Calculated properties

## tellurium(VI) oxide (100) surface (space group #62), 13.2-Å-thick slab
HSE06@PBE results
electron affinity: 8.67 eV

## SrAg2 (space group Imma), (110) surface, 6.0 Å film
DFT (r2SCAN) results
remark: doubtful: it includes the strain energy of another functional's geometry
surface energy per unit area: 0.80 J m⁻²

## Y2Pt2SiTe (space group R3m), neutral Pt-on-Te antisite, 24-atom cell
DFT (PBE) results
average DOS within approximately ±0.4 eV of the Fermi level: 0.331 states/eV per atom

## P2Te6TiV (space group #5), Se dopant on a P site, Se doping level: 16.7%
r²SCAN+rVV10 results
average DOS within approximately ±0.4 eV of the Fermi level: 0.428 states/eV per atom
spin polarisation of the electronic states near the Fermi level: 16.57 %
total magnetic moment per cell: 4.971 μB
maximum spin magnetic moment on a single atom: 2.174 μB

## CrSb2Ti (space group #164)
DFT (PBEsol) results
magnetic moment: 0.47 μB/atom

## C3N5Zr8 (space group #1), neutral N vacancy defect (site 5 of 5), simulation box of 32 atoms
DFT (PBEsol) results
average DOS within approximately ±0.4 eV of the Fermi level: 0.269 states/eV per atom

## Nb4SiCN2 (space group I4/mmm)
PET-MAD-S 1.6 (machine-learned potential) results
cell volume per atom: 12.5 Å³ per atom

## ordered NbAs0.25P0.75 (space group #9), S dopant on a P site (site 2 of 3), substitution level 1/12
DFT (PBEsol) results
remark: doubtful: it includes the strain energy of another functional's geometry
energy of substitution: -0.27 eV